amorphous Al2O3 with 7.2 F per nm², reaction [C6H6N]H* + Hf(NMe2)4 → [C6H6N]Hf(NMe2)3* + HNMe2 (Hf(NMe2)4 = tetrakis(dimethylamido)hafnium) at a full inhibitor layer of aniline (bound by aniline → aniline*; 0.9 per nm²), 1.11 nm² cell
functional: optB88-vdW//r2SCAN+rVV10
remark: not checked against measurements; an unconfirmed saddle; one patch of a glass that a learned potential made; the slab has a lower form
transition-state energy relative to the separated reactants: -1.20 eV
E_TS − E_IS, with the adsorbed state as initial state (IS): 0.48 eV

clean W(110), reaction Si2Cl6 → Si(SiCl3)Cl2* + Cl* at a full inhibitor layer of butanethiol (bound by BuSH → C4H9S* + ½ H2; 6.1 per nm²), less one molecule per cell,, in-plane cell area 1.48 nm², pressure of the gas 10 Pa
functional: transition-state theory on r2SCAN+rVV10
remark: not checked against measurements; from a constrained structure, not a true saddle; other bonds change too; the reference layer relaxed to a lower form; the top may be a constrained point on the way into the layer; with estimated vibrations
log10 of the back-reaction rate constant in s⁻¹ at 400 °C: 5.3